Computed values

MnFePtCo in P4mm; MACE-MPA-0 (machine-learned potential); K_0: 183 GPa
bcc Fe in Im-3m; DFT-r2SCAN; K_0: 183 GPa; vs experiment: bulk modulus = 160 GPa (approximate)